DFT results

| formula | symmetry | method | result | lab value |
|---|---|---|---|---|
| AcKSe2 | R-3m | DFT-r2SCAN | density 5.076 g/cm^3; mean nearest-neighbor separation 3.200 Å; a-axis length 4.576 Å; c 22.95 Å; mean K-site bond distance (CN = 6) 3.401 Å | - |
| CaTaNO₂ | #99 | DFT-HSE06 | density 6.635 g/cm^3; mean nearest-neighbor separation 2.020 Å; a-axis length 3.850 Å; c 4.509 Å; mean Ca-site bond distance (CN = 12) 2.891 Å | - |
| Sr₁₀MgCd | #139 | DFT-PBEsol | density 3.068 g/cm^3; mean nearest-neighbor separation 3.836 Å; a-axis length 5.887 Å; c 31.64 Å; mean radius of the first coordination shell around the strontium site 4.088 Å | - |
| HfS₂ (hafnium disulphide) | #186 | r2SCAN+rVV10 | density 5.930 g/cm^3; mean nearest-neighbor separation 2.542 Å; a-axis length 3.633 Å; c 11.89 Å; mean S-site bond distance (CN = 3) 2.542 Å | HfS2 (hexagonal, P-3m1): density = 6.03 g/cm³ (theoretical density) |
| ZnAsI | #63 | r2SCAN+D3(BJ) | density 5.067 g/cm^3; mean nearest-neighbor separation 2.498 Å; a-axis length 4.265 Å; b lattice parameter 21.02 Å; c 3.906 Å; mean As-site bond distance (CN = 4) 2.471 Å | - |
| V₄N₃ | #139 | DFT-r2SCAN | density 6.219 g/cm^3; mean nearest-neighbor separation 2.006 Å; a-axis length 4.061 Å; c 7.957 Å; mean radius of the first coordination shell around the vanadium site 2.021 Å | - |
| SrLiIn₄Pd₂ | #71 | DFT-r2SCAN | density 7.139 g/cm^3; mean nearest-neighbor separation 2.733 Å; a-axis length 4.279 Å; b lattice parameter 8.087 Å; c 10.31 Å; mean Li-site bond distance (CN = 2) 2.508 Å | - |
| Pt₂GeO₆ | #12 | r2SCAN+rVV10 | density 9.018 g/cm^3; mean nearest-neighbor separation 1.963 Å; a-axis length 12.25 Å; b lattice parameter 3.026 Å; c 5.578 Å; conventional unit-cell parameter β 95.36 ° | - |
| SrAlF₆ | #225 | DFT-r2SCAN | density 2.552 g/cm^3; mean nearest-neighbor separation 1.870 Å; a-axis length 8.411 Å; mean Sr-site bond distance (CN = 6) 2.413 Å | - |
| YPd₃Ga₄ | #123 | DFT-r2SCAN | density 7.882 g/cm^3; mean nearest-neighbor separation 2.608 Å | - |
| SnTe₂ (tin ditelluride) | #194 | r2SCAN+rVV10 | density 6.696 g/cm^3; mean nearest-neighbor separation 3.074 Å; a-axis length 4.217 Å; c 12.04 Å; mean Sn-site bond distance (CN = 6) 3.074 Å | - |
| PbC₂Si₅ | #8 | DFT-r2SCAN | density 4.779 g/cm^3; mean nearest-neighbor separation 2.085 Å; a-axis length 11.28 Å; b lattice parameter 3.131 Å; c 7.388 Å; conventional unit-cell parameter β 98.25 ° | - |